{"compound": "cubic In₂O₃ (space group Ia-3) in which Sc replaces 3.12% of the In atoms (9.5×10²⁰ cm⁻³)", "system": "periodic array of neutral dopants, site beside 6 O, at the undoped r2SCAN lattice, site symmetry 2, no spin-orbit coupling", "method": "r2SCAN", "remark": "not checked against measurements", "theoretical Eg (undoped host) [eV]": 1.647}
{"compound": "m-HfO₂", "system": "point defect Mn_{Hf}, charge 0, spin 3/2, about C1 symmetry, nucleus: Hf with 7 O at 2.05 to 2.27 Å, 3.29 Å from the atom with the most spin", "method": "DD-PBE0 on HSE06 geometries", "∫(ρ↑ − ρ↓) dV over the atom's Voronoi cell [electrons]": 0.004}
{"compound": "elementary step CH₃OH* → CH₃O* + H* over Mo(110) in the presence of 1.7 adsorbed PhEt molecules per nm²", "system": "1.75 nm² cell, PhEt: ethylbenzene", "method": "rev-vdW-DF2", "remark": "the search may have missed a lower arrangement of the layer", "transition-state O–H bond length for the bond being broken [Å]": 1.17, "modulus of the imaginary harmonic frequency of the transition structure on a rigid slab [1/cm]": 982, "net atomic Bader charges summed over the adsorbate in the transition state [e]": -0.39, "zero-point energy contribution to the forward activation barrier [eV]": -0.18}
{"compound": "isolated antimony adatom on an unsupported 2H-MoSe₂ monolayer", "method": "rev-vdW-DF2", "remark": "not checked against measurements", "ΔEf (q = 0, solid Sb reference) [eV]": 2.56}
{"compound": "an extra Na atom in amorphous ZrSiO4", "system": "charge +1, mean over cells' lowest sites", "method": "r2SCAN", "remark": "a learned potential made the glass", "Bader charge of Na [e]": 0.91, "total magnetic moment [Bohr magnetons]": 0}
{"compound": "shorted metal-ferroelectric-metal structure of Pca2_1 HfO₂(111) with W-terminated WN(0001) as top and bottom electrodes", "system": "6 cation planes thick, NiAs-type WN strained to fit the film, abrupt single-domain model, polarization counted from cubic fluorite", "method": "PBEsol on r²SCAN+rVV10 geometries", "remark": "the same calculation in r2SCAN+rVV10 missed its lab check; the electrode is strained by up to 5.0%; includes any change in the interface's bonding", "switching-induced shift of the electron injection barrier (P away from minus toward the electrode) [eV]": -0.66}
{"compound": "AlMe3 adsorbed on bare bixbyite In2O3(111)", "system": "coverage 0.56 per nm², intact", "method": "RPBE-D3//r²SCAN+rVV10", "remark": "not checked against measurements; at best metastable, as a reacted form is lower in r2SCAN+rVV10", "E_ads (vs. ½ Al2Me6) [eV]": -1.47}
{"compound": "gaseous Mo(CO)4(OH2)", "system": "name: aquatetracarbonylmolybdenum", "method": "ωB97M-V//ωB97X-D3(BJ)", "remark": "not checked against measurements", "vertical ionisation energy (VIE) [eV]": 7.52, "vertical electron affinity [eV]": 0.67, "adiabatic EA [eV]": 1.02, "vertical detachment energy of the anion [eV]": 1.48}
{"compound": "a-InGaZnO₄ model prepared by cooling at 3 K/ps", "system": "O atom (bonded to 2 Ga and 1 Zn at 1.81 to 1.95 Å), defect-free, quenched sample 4", "method": "HSE06 on r²SCAN geometries", "remark": "such values missed their lab check; a learned potential made the glass", "¹⁷O quadrupole coupling C_Q (eQV_zz/h) [MHz]": 5.09}
{"compound": "reaction C2* → 2 C* on Ru(0001) precovered with 11.8 F per nm²", "system": "1.02 nm² cell", "method": "harmonic transition-state theory on r²SCAN+rVV10//rev-vdW-DF2", "remark": "the same calculation in rev-vdW-DF2 missed its lab check on clean surfaces' barriers; the barrier may be too high, as the path starts above the reactants' lowest state", "log10 of the reverse rate constant in s⁻¹ at 300 °C, per site at unit coverages": -3.0}
{"compound": "gaseous ReH3", "system": "name: rhenium trihydride", "method": "ωB97M-V//ωB97X-D3(BJ)", "remark": "not checked against measurements; a ground state's spin is unsure", "vertical ionisation energy (VIE) [eV]": 9.00, "adiabatic ionization energy (AIE) [eV]": 7.71, "vertical electron affinity [eV]": 1.49}
{"compound": "Ta((CH₃)₃CN)(NH₃)(ad) → Ta(NH₃)(ad) + (CH₃)₃CN(ad) (ε-TaN(10-11) slab, N termination)", "method": "harmonic transition-state theory on optB88-vdW//rev-vdW-DF2", "remark": "the same calculation in rev-vdW-DF2 missed its lab check on barriers; the saddle has no imaginary mode on a rigid slab", "log10 k_fwd (s⁻¹) at 200 °C": 3.0, "log10 k_fwd (s⁻¹) at 300 °C": 4.7, "log10 k_fwd (s⁻¹) at 400 °C": 5.9, "log10 of the reverse rate constant in s⁻¹ at 300 °C, per site at unit coverages": 3.9}
{"compound": "gas-phase reaction AlCl → Al + Cl", "method": "r²SCAN-D4//PBE0-D3(BJ)", "remark": "not checked against measurements", "ΔH_298K of reaction [kJ mol⁻¹]": 501.5}
{"compound": "hexagonal wurtzite ZnO with 6.25% oxygen deficiency in the form of uncompensated vacancies", "system": "stress-free, Zn48O45 cell, lowest unconstrained path found for polarization reversal in 48 formula units", "method": "r²SCAN+rVV10", "remark": "not checked against measurements", "transition-state energy for polarization switching, relative to the initial polar state [meV per formula unit]": 62.1}
{"compound": "aqueous oxidation of the Si-Si bond of SiH2(OH)-SiH2CH3 (a cluster model of carbon-doped silicon) by HO2⁻", "system": "3 further explicit waters, etchant at 1 mol/L, multistep oxidation", "method": "LC-ωPBE-D3(BJ)/SMD//B3LYP-D4", "remark": "this method missed its lab check", "ΔG of the reactant complex vs. separated reactants (25 °C) [kJ mol⁻¹]": -7.6, "G_rel of the 1st TS (forming Si–O bond, 25 °C, zero at separated reactants) [kJ mol⁻¹]": 27.6, "free energy ΔG of the reaction intermediate referenced to infinitely separated reactants (adduct, 25 °C) [kJ mol⁻¹]": 7.1, "G_rel of TS2 (Si–O formation + Si–Si scission + O–O scission + H transfer, 25 °C, zero at isolated reactants) [kJ mol⁻¹]": 51.9, "ΔGPC relative to isolated reactants (T = 25 °C) [kJ mol⁻¹]": -547.4}
{"compound": "4-layer stack of H-MoTe2 in AbA CaC AbA BcB stacking", "system": "sites lettered from the bottom, anions in capitals", "method": "r²SCAN+rVV10", "remark": "not checked against measurements", "avg. ESP at layer 2 atoms minus avg. ESP at layer 1 atoms (bottom-up numbering) [mV]": 54.9, "transferred electron density Δn from layer 1 (lower) to layer 2 (upper) [×10¹² cm⁻²]": -1.64, "avg. ESP at layer 3 atoms minus avg. ESP at layer 2 atoms (bottom-up numbering) [mV]": -50.8, "transferred electron density Δn from layer 2 (lower) to layer 3 (upper) [×10¹² cm⁻²]": 1.59, "avg. ESP at layer 4 atoms minus avg. ESP at layer 3 atoms (bottom-up numbering) [mV]": -57.3, "transferred electron density Δn from layer 3 (lower) to layer 4 (upper) [×10¹² cm⁻²]": 1.64}